Simulation summary

Within RPBE at r2SCAN's lattice, interstitial H next to interstitial O in beta-Ga2O3 (space group C2/m) (charge +1, at a 3-fold site of O, C1 symmetry, local vibrational mode: the 3rd highest of 4, mainly a stretch of O-O) (remark: its lab check passed, but had no case like this) is found to have a harmonic wavenumber for a supercell of 80 lattice sites with single-k-point sampling of 1016 1/cm.
Within RPBE at r2SCAN's lattice, the C_Si–F_O complex in quartz (SiO₂) (space group P3₂21) (charge +1, C1 symmetry, local vibrational mode: the highest of 4) (remark: its lab check passed, but had no case like this) is found to have a harmonic frequency of 1480 1/cm.
The band of the bend of SiH bonded to Ge and two Si (2 modes per cell) at the reacting site before the step H* + H* → H2(g) (at the two atoms of one dimer (Si-H and Ge-H)) on Si(001)-2×1 without spectator adsorbates (2.4 nm² per periodic cell) was studied in rev-vdW-DF2, where its intensity-weighted mean harmonic frequency equals 595 1/cm.
Within r2SCAN+rVV10, the band of the skeletal bend at C bonded to Mo and O (mixed with the skeletal bend at Mo bonded to five C and N; the higher in wavenumber of 2 such; 2 modes per cell) at the reacting site after the step Mo(CO)6 → Mo(CO)5* + CO on β-Si₃N₄(0001) covered with NH₂ (6.0 nm⁻²) and NH (6.0 nm⁻²) (1.5 nm² per periodic cell) (remark: such values missed their lab check in r2SCAN+rVV10; the product may have lower forms) is found to have an intensity-weighted mean harmonic frequency of 547 1/cm and a harmonic freq. (deuterated, H → D) of 548 1/cm.
Within r2SCAN+rVV10, the band of the antisymmetric Mo-F stretch of F bonded to Mo (mixed with the bend of OH bonded to two Al; 2 modes per cell) at the reacting site before the step O-H* + O-MoF5* → (O)2MoF4* + HF (earlier: MoF6 binds at O-H and loses F as HF) on hydroxylated α-Al2O3(0001), with 15.3 bridging OH per nm² (1.4 nm² cell) (remark: such values missed their lab check in r2SCAN+rVV10; less sure, as it couples to atoms that were held) is found to have an intensity-weighted mean harmonic frequency of 615 1/cm.
Within HSE06 at r2SCAN's lattice, the Be_In–Hᵢ complex in cubic InP (space group F-43m) (charge 0, C3v symmetry, local vibrational mode: the 3rd highest of 7 found about its light atoms, a bend or wag of H across its bond to P, 2-fold degenerate) (remark: further local modes may be missing) is found to have a harmonic wavenumber for a supercell of 64 lattice sites with single-k-point sampling of 516 1/cm.
Within DFT-PBEsol, the band of the twist of CH2 bonded to C and three Ru (mixed with the wag of CH2 bonded to C and three Ru; one mode per cell) at the reacting site before the step Et* + H* → C2H6 (earlier: C2H6 dissociates at a bond to H) on bare Ru(0001) (1.0 nm² cell) (remark: such values missed their lab check in r2SCAN+rVV10) is found to have a harmonic vibrational frequency of 1420 1/cm.
Within rev-vdW-DF2, the band of the twist of GeH2 bonded to two Ge (mixed with the wag of GeH2 bonded to two Ge; 2 modes per cell) at the reacting site before the step H* + H* → H2(g) (with both atoms from the first of two neighbouring top atoms that aren't dimerised (GeH-H and GeH-H); each site atom also has an outer H) on H-terminated Ge(001)-(2×1) (2.6 nm² per periodic cell) is found to have an intensity-weighted mean harmonic frequency of 533 1/cm.
Within ωB97X-D3(BJ), gaseous ClCN (name: cyanogen chloride) is found to have a harmonic wave number ν̃ of vibration 1 of 4 in order of increasing energy of 417 1/cm, a harmonic wave number ν̃ of vibration 2 of 4 in order of increasing energy of 417 1/cm, a harmonic wave number ν̃ of vibration 3 of 4 in order of increasing energy of 768 1/cm and a harmonic wave number ν̃ of vibration 4 of 4 in order of increasing energy of 2372 1/cm.
Within HSE06 at r2SCAN's lattice, the Ba_Hf–N_O complex in monoclinic HfO₂ (space group P2₁/c) (charge +3, at a 3-fold site of O, C1 symmetry, local vibrational mode: the highest of 2, mainly a stretch of O-N) (remark: its lab check passed, but had no case like this) is found to have a harmonic frequency of 1457 1/cm.
Within RPBE at r2SCAN's lattice, the Hᵢ–Oᵢ complex in 4H-SiC (4H polytype, charge +1, Cs symmetry, local vibrational mode: the 3rd highest of 7, mainly a stretch of C-O) is found to have a harmonic frequency of 1134 1/cm.
Within ωB97X-D3(BJ), gaseous InBr3⁻ (doublet, anion of: indium tribromide) is found to have a harmonic wave number ν̃ of vibration 1 of 6 in order of increasing energy of 53 1/cm, a harmonic wave number ν̃ of vibration 2 of 6 in order of increasing energy of 54 1/cm, a harmonic wave number ν̃ of vibration 3 of 6 in order of increasing energy of 75 1/cm, a harmonic wave number ν̃ of vibration 4 of 6 in order of increasing energy of 198 1/cm, a harmonic wave number ν̃ of vibration 5 of 6 in order of increasing energy of 218 1/cm and a harmonic wave number ν̃ of vibration 6 of 6 in order of increasing energy of 218 1/cm.
Within ωB97X-D3(BJ), gaseous SiF2I⁻ (singlet, anion of: difluoroiodosilyl radical) is found to have a harmonic wave number ν̃ of vibration 1 of 6 in order of increasing energy of 144 1/cm, a harmonic wave number ν̃ of vibration 2 of 6 in order of increasing energy of 152 1/cm, a harmonic wave number ν̃ of vibration 3 of 6 in order of increasing energy of 294 1/cm, a harmonic wave number ν̃ of vibration 4 of 6 in order of increasing energy of 345 1/cm, a harmonic wave number ν̃ of vibration 5 of 6 in order of increasing energy of 740 1/cm and a harmonic wave number ν̃ of vibration 6 of 6 in order of increasing energy of 749 1/cm.
The band of the Al-N stretch of NH2 bonded to Al (mixed with the motion of the slab's own bonds; one mode per cell) at the reacting site after the step N-H* + HfCl4 → N-HfCl3* + HCl on AlN(10-10) passivated with one NH₂ group on every outermost Al and one H atom on every outermost N (0.9 nm² per periodic cell) was studied in DFT-PBEsol (remark: the product may have lower forms), where its harmonic vibrational frequency equals 718 1/cm.
Within ωB97X-D3(BJ), gaseous VOBr⁻ (quartet, anion of: bromooxovanadium) is found to have a harmonic wave number ν̃ of vibration 1 of 3 in order of increasing energy of 106 1/cm, a harmonic wave number ν̃ of vibration 2 of 3 in order of increasing energy of 247 1/cm and a harmonic wave number ν̃ of vibration 3 of 3 in order of increasing energy of 949 1/cm.
The Al_Si–Hᵢ complex in sinoite (Si₂N₂O) (charge 0, C1 symmetry, local vibrational mode: the 2nd highest of 2, mostly of atoms other than the defect's H, in a phonon gap) was studied in DFT (r2SCAN) (remark: its lab check passed, but had no case like this; may lie within the host's longitudinal optical band), where its harmonic frequency equals 813 1/cm and its harmonic vibrational frequency with one ¹⁴N atom 1.03 Å from the defect's H replaced by ¹⁵N equals 797 1/cm.